Crystal, Space group, System, Theory, Remark, Result
low-cristobalite SiO2 (101) facet terminated by single silanols at 4.9/nm², -, "C atom (in C6H13O3V; bonded to H, O and 2 C) of the adsorbed product of the step O-VO(OiPr)2* + H → O-VO(OiPr)(OCMe2)* + H2 (earlier: VO(OiPr)3 binds at O-H and loses OiPr as iPrOH), surface coverage 0.61 nm⁻²", HSE06 ΔSCF on r²SCAN+rVV10 geometries, "its lab check passed, but had no case like this; the product may have lower forms", BE(C 1s) relative to E_vac of the surface prior to adsorption (single-line experimental calibration) 291.55 eV
diamond cubic elemental silicon, -, "defect pair of substitutional B and substitutional Pt, M_tot = 0 μ_B at q = +1, M_tot = 1 μ_B at q = 0", HISS, this method missed its lab check, transition level ε(+/0) measured from the VBM 0.36 eV; donor ionization energy (+/0) 1.06 eV
α-Al2O3, R-3c, "Ga on Al's site next to Y on Al's site, charge +1, spin 1/2, about C1 symmetry, nucleus: O with 4 Al at 1.87 to 2.02 Å, 2.43 Å from the atom with the most spin", PBEsol on HSE06 geometries, -, ¹⁷O A_iso -11.4 MHz; electron–nuclear dipolar coupling constant T for ¹⁷O (A∥ = A_iso + 2T) -25.5 MHz; eQV_zz/h at the ¹⁷O nucleus -0.83 MHz; site spin magnetisation (Voronoi-cell integration) 0.158 electrons
W2C (tungsten semicarbide), No. 162, "vacancy-mediated Ir diffusion, substituting for W, as a complex with a vacant W site", DFT (r2SCAN), -, QTAIM charge of Ir in the ground-state configuration -0.25 e; magnetic moment of the iridium atom in the minimum-energy configuration 0 Bohr magnetons; relaxation volume in the lowest-energy state -4.6 Å^3; minimum Ir-C distance in the ground state 2.04 Å
HfZrO4 (hafnium zirconate), No. 7, "defect pair of a C-for-O substitution and an O-site vacancy, polar orthorhombic phase, Hf and Zr in alternate (001) planes, charge +3, at a 3-fold site of O, C1 symmetry, atom: the defect's C, with 1 O, 2 Hf and 1 Zr as neighbours", DFT (r2SCAN), -, largest eigenvalue of the on-site force-constant matrix (all other atoms held fixed) 32.1 eV/Å²; middle eigenvalue of the on-site force-constant matrix with all other atoms held fixed 12.5 eV/Å²; smallest eigenvalue of the on-site force-constant matrix with all other atoms held fixed 6.47 eV/Å²
4H-carborundum, No. 186, "defect pair of an As-for-Si substitution and the C self-interstitial, minimum-energy configuration at every charge state", DFT (r2SCAN), not checked against measurements, "relaxation volume in charge state 0 14.1 Å^3; strain derivative of the formation energy in charge state 0 under tensile biaxial strain in the (001) plane -474 meV/%; minimum ∂E_form/∂ε over orientations, uniaxial tension along [100] with lateral relaxation, charge state 0 -265 meV/%; rate of change of the formation energy with uniaxial-stress tensile strain along [100], q = 0, highest value over orientations -40 meV/%"
Be diffusion along the Σ5(210)[001] STGB in fcc Rh, -, -, DFT (r2SCAN), this method missed its lab check, "activation energy Q for diffusion parallel to [001], incl. any defect formation 1.71 eV; activation energy Q for diffusion parallel to [1-20], incl. any defect formation 2.32 eV; activation energy in the easiest direction minus the bulk value -1.30 eV; effective boundary activation energy with segregation, Q_gb + E_seg, minus the bulk activation energy (lowest-Q direction) -2.46 eV"
bare Cu(111) surface, -, "C atom (bonded to 2 H and C, and to 3 Cu of the surface) of intact adsorbed C2H5, surface coverage 1.14 nm⁻²", PBEsol ΔSCF on r²SCAN+rVV10 geometries, not checked against measurements, XPS chemical shift of C 1s vs. C bonded to 4 H in CH4(g) (adsorbate-free surface work function added) -2.07 eV
RhAl (rhodium aluminide), No. 221, "free-standing (110) nanofilm (thickness 5.05 nm), 24 atomic layers thick, [001] transport direction, T = 300 K", DFT (r2SCAN), not checked against measurements, Sharvin conductance per unit width 30.6 G₀/nm; Sharvin conductance per unit area 0.470 ×10¹⁵ S/m²; ballistic conductance per unit area relative to bulk 1.00; electrical conductivity normalized to the bulk value for the same constant relaxation time 0.874
intermediate in the gas-phase formation of W(CH3)2F4 and Al(CH3)2F from W(CH3)F5 and Al(CH3)3 via ligand exchange, -, "in the singlet state, with the new bonds and those yet to be cleaved", ωB97X-D3(BJ), -, "entropy difference ΔS vs. free reactants (298 K, 1 bar) -201.9 J/(mol K); Hirshfeld partial charge summed over the first reactant's atoms -0.16 e"
perovskite-phase BaTiO3 with 2 indium substituted for titanium and 1 oxygen vacancy for every 8 formula units, -, "most stable configuration found, fully relaxed cell, P1 symmetry", DFT-PBEsol, not checked against measurements, "lowest Γ-point optical phonon frequency (39-atom cell, no LO-TO splitting) 84 cm-1; highest zone-centre optical phonon frequency in the 39-atom cell without LO-TO splitting 832 cm-1"
wurtzite gallium(III) nitride, No. 186, "defect pair of a Be-for-Ga substitution and a Sc-for-Ga substitution, charge -1, atom: Sc with 4 N at 2.04 to 2.11 Å, part of the defect", HSE06 ΔSCF on r²SCAN geometries, "such values missed their lab check, which had only other elements", Sc 2p binding energy minus that of scandium substituting for gallium in charge state 0 -0.45 eV
"TiO2(101) (anatase, clean surface)", -, "surface Ti atom (bonded to 5 O, and to O of the adsorbate; 0.6 Å below the adsorbate-free surface's top heavy atom) beside intact adsorbed AlMe2(OiPr), surface coverage 0.86 nm⁻²", r²SCAN ΔSCF on r²SCAN+rVV10 geometries, "its lab check passed, but had no case like this; less sure, as electrons probably drifted into a level that the hole pulls down; less sure for a transition metal in a compound", ΔBE(Ti 2p3/2) vs. the substrate peak -0.05 eV; Ti 2p3/2 final-state shift vs. the substrate line 0.01 eV
monoclinic HfO2, P21/c, "Ba on Hf's site next to Ta on Hf's site, net spin 0 μB at charge -1 and 1 μB at charge -2", DFT (r2SCAN), such values missed their lab check, structural relaxation energy of the q = -1 state from the atomic positions of the q = -2 state 0.86 eV; Huang–Rhys S of the final charge state -1 after a vertical transition at the geometry of charge state -2 22; effective vibrational energy ħΩ of the charge -1 state along the -1/-2 configuration coordinate 31 meV; effective vibrational energy ħΩ of the charge -2 state along the -1/-2 configuration coordinate 29 meV
rock salt magnesia, -, "defect pair of a B-for-Mg substitution and a Ti-for-Mg substitution, defect charge +3, Cs point symmetry", HSE06 at r²SCAN's lattice, -, "interatomic distance d_B–O from the defect B, averaged over 3 adjacent O atoms 1.400 Å"
"amorphous mixed oxide of indium, gallium and zinc in the atomic proportions 4:1:1", -, "O atom (bonded to 3 In and 1 Zn; 2.96 Å from the defect) at interstitial H (charge +1; as a hydroxyl; nearest metals Zn at 2.3 Å, Ga at 2.5 Å, In at 2.6 Å, In at 3.4 Å and In at 3.4 Å)", HSE06 on r²SCAN geometries, such values missed their lab check; a learned potential made the glass; includes a lasting rearrangement of the glass, nuclear quadrupole coupling constant C_Q of ¹⁷O 3.45 MHz